| Crystal | Space group | Case | Functional | Remark | Result |
|---|---|---|---|---|---|
| Cs2PaF7 | C2/c, no. 15 | neutral H_i center, vs. pure elements, 40 atoms/cell | DFT (r2SCAN) | doubtful: it includes the strain energy of another functional's geometry | E_form 2.61 eV |
| Ca3Mg4Y2 | P-3m1, no. 164 | - | r²SCAN+SOC | - | density of states within about 0.2 eV of the Fermi energy 0.872 states/eV per atom |
| AuCr4GaS8 | F-43m, no. 216 | - | DFT-PBEsol | not the ground state | lattice constant a 9.949 angstrom |
| Co4Al5Si | C2/m, no. 12 | (0 1 0) facet, 7.9 Å slab | r²SCAN-L | - | density of states within about 0.2 eV of the Fermi energy 0.700 states/eV per atom |
| monoclinic Ga2S3 | - | Sb_Ga center (site 1 of 2), 1/24 substitution | PBEsol+D3 | doubtful: it includes the strain energy of another functional's geometry | substitution energy 2.08 eV |
| ScInS3 | Cmc2_1, no. 36 | 2D slab, 2-layer-thick film | r²SCAN+D3(BJ) | - | cleavage energy 0.32 J/m² |
| K6Fe2O5 | Cm, no. 8 | Cl_O center (site 2 of 3), 1/10 substitution | DFT (r2SCAN) | - | total spin magnetic moment of the cell 1 μ_B; maximum site-projected spin moment 3.286 μ_B |
| InGa2B2N5 | P1, no. 1 | - | DFT-PBEsol | doubtful: it relaxed to a cell whose proportions differ from the given one's by over 8% | ΔE_f -0.51 eV atom⁻¹ |
| LaPdHg | P-62m, no. 189 | - | DFT-PBEsol | - | ΔE_f -0.75 eV atom⁻¹ |
| Y3Ag3SnSe8 | R-3m, no. 166 | Cd_Ag center, 1/6 substitution | r²SCAN+rVV10+SOC | - | computed largest E_g near the Fermi energy 0.553 eV; computed HOMO-LUMO energy gap ΔE_HL 0.000 eV |
| BaPb2C2O6F2 | R-3m | sheet, 1 layer | rVV10 | - | VBM depth below vacuum 5.28 eV |
| Pd7Sn | Fm-3m | Pb substituting for Sn, 1 in 4 | MACE-MPA-0 (machine-learned potential) | - | substitution energy 0.88 eV |